compound  space group  system  theory  remark  result
clean (010)-oriented NiSi surface (Pnma convention, b shorter than a and c)  -  B atom (bonded to 4 H and B, and to 2 Ni of the surface) of intact adsorbed B2H6, at a coverage of 0.89/nm²  RPBE ΔSCF on r2SCAN+rVV10 geometries  its lab check passed, but had no case like this; the thin slab distorts; the surface is metastable, as it has a lower form; at best metastable, as a reacted form is lower; a bond of the surface opens  B 1s core-level binding energy relative to E_F (calibrated against one experimental peak) 190.70 eV
gaseous FSO3H  -  name: fluorosulfonic acid  binary-encounter-Bethe (BEB) theory on Hartree-Fock orbitals with an ωB97M-V threshold  -  peak electron-impact TICS 6.95 Å²
SiGe (F-43m) with Ga on 6.25% of the Ge sites (1.5×10²¹ cm⁻³)  -  ordered alloy, periodic array of neutral dopants, at the undoped r2SCAN lattice, no spin-orbit coupling  r2SCAN meta-GGA  not checked against measurements  number of valence-band holes per acceptor 1
CH3C(ads) → CH3(ads) + C(ads) on Co(0001)  -  -  RPBE//rev-vdW-DF2  -  activation energy from the adsorbed reactant 1.95 eV
gaseous ZrMe2  -  name: dimethylzirconium  B2GP-PLYP-D3(BJ)//ωB97X-D3(BJ)  not checked against measurements; a ground state's spin is unsure  vertical IE 6.30 eV; adiabatic IP 6.12 eV
WAl4  Cm  -  rev-vdW-DF2  not checked against measurements  formation free energy at 200 °C including harmonic vibrational contributions -0.130 eV atom⁻¹; formation free energy at 300 °C including harmonic vibrational contributions -0.126 eV atom⁻¹; formation free energy at 400 °C including harmonic vibrational contributions -0.122 eV atom⁻¹
a-In-Zn-O (cation ratio In:Zn = 1:1)  -  O atom (of a hydroxyl; neighbours In at 2.12 Å (which has 5 O), In at 2.18 Å (5 O); H at 0.978 Å; 0.98 Å from the defect) at an O vacancy holding two H (charge +2; as one H on metal and a hydroxyl; the missing O was bonded to 3 In and 1 Zn; nearest metals Zn at 1.9 Å, In at 2.2 Å, In at 2.2 Å, In at 2.7 Å and Zn at 3.3 Å)  HSE06 on r2SCAN geometries  such values missed their lab check; a learned potential made the glass; the structure isn't a minimum in HSE06; the sign means little, as η is near 1  C_Q (e²qQ/h) of ¹⁷O -5.59 MHz; quadrupolar asymmetry parameter η_Q 0.90
clean m-ZrO2(-111)  -  reaction Zr* + 2 BBr3(g) → [2 B in Zr's place, with 2 Br adsorbed]* + ZrBr4(g) at a top Zr atom (originally bonded to 6 O), surface unit cell of 1.33 nm²  HSE06-D3(BJ)//r2SCAN+rVV10  not checked against measurements  ΔE_rxn of the conversion -5.85 eV
A15 triniobium aluminide  Pm-3n  -  TASK  not checked against measurements; the lattice has imaginary phonons at 295 K in one or more functionals  ballistic conductance per unit area across the (001) plane 0.898 ×10¹⁵ S/m²; ballistic conductance per unit area across the (110) plane 0.954 ×10¹⁵ S/m²; ballistic conductance per unit area across the (111) plane 0.969 ×10¹⁵ S/m²; mean ballistic G/A, averaged over all planes 0.947 ×10¹⁵ S/m²
polar orthorhombic (Pca21) ZrO2 with Sc on 6.25% of the cation sites and compensating vacancies on 1.56% of the O sites  -  stress-free, one quasi-random Zr30Sc2O63 cell  GGA-PBEsol  -  direction-averaged clamped-strain static permittivity 26.2; ε_aa(0) at fixed strain, a being the long axis 22.3; b-axis static k value at fixed strain 28.0; static dielectric tensor component ε_33 at fixed strain, with 3 along the polar axis c 28.2
polar orthorhombic (Pca21) ZrO2 with Te on 6.25% of the cation sites  -  stress-free, one quasi-random Zr30Te2O64 cell, lowest unconstrained path found for polarization reversal in 32 formula units  DFT-LDA  not checked against measurements  energy barrier for polarization reversal 49.7 meV per formula unit
ZrO2 + 18.8 at.% Si (cation basis), orthorhombic Pbca, antipolar  -  fully relaxed, single Zr26Si6O64 SQS  r2SCAN+rVV10  -  cell volume per cation 33.22 Å³